First-principles data

According to DFT (PBEsol), a suspended 0.46 nm diameter [110]-oriented nanowire of Co (Fm-3m, No. 225) (periodic cell containing 4 atoms) has a largest atomic moment, m_max of 1.83 Bohr magnetons, a lowest signed atom-resolved magnetic moment (positive along the largest moment) of 1.80 Bohr magnetons and a sum of local magnetic moments per 4-atom cell of 7.26 Bohr magnetons. According to RPBE on rescaled r2SCAN geometries, a suspended 0.44 nm diameter [110]-oriented nanowire of Rh (Fm-3m, No. 225) (periodic cell containing 3 atoms) (remark: the relaxation wasn't fully converged) has a largest atomic moment, m_max of 1.00 Bohr magnetons, a lowest signed atom-resolved magnetic moment (positive along the largest moment) of 0.65 Bohr magnetons and a sum of local magnetic moments per 3-atom cell of 2.30 Bohr magnetons.